DFT results

MgCd3SeTe3 (Pmm2, no. 25), -1% uniaxial strain along [010] by DFT-HSE06 => calculated Eg^dir 1.694 eV
TiTaC (R3m, no. 160) by DFT-HSE06 => lowest zone-centre optic mode frequency (negative when imaginary) 200.1 1/cm
Cs3AgAuCl2Br3 (I4mm, no. 107) by r2SCAN+D4 => hole conductivity effective mass (directional harmonic mean) 2.559 mₑ, largest normal-mode wavenumber at the simulation cell's Brillouin-zone center 193.8 1/cm
BaCaAg2P2 (P-3m1, no. 164) by DFT-PBEsol => volume 22.5 Å³ per atom
ZrTiSe2S2 (P2/m) by DFT (LDA) => calculated energy band gap 0.00 eV
LaF2I (R-3m, no. 166) by HSE06+BSE (remark: doubtful) => exciton binding energy (lowest direct state) 0.914 eV, energy of the first bright exciton 3.931 eV, refractive index at λ = 589 nm from the Bethe–Salpeter equation 2.007
ordered ZrIn0.5Ga0.5 (P4/mmm, no. 123) by DFT-r2SCAN (remark: without LO-TO splitting) => highest phonon wavenumber at q = 0 (without LO–TO splitting) 222 1/cm
Mg6ZnO7 (I4/mmm, no. 139) by rigid-ion Morse (force field) => B0 171 GPa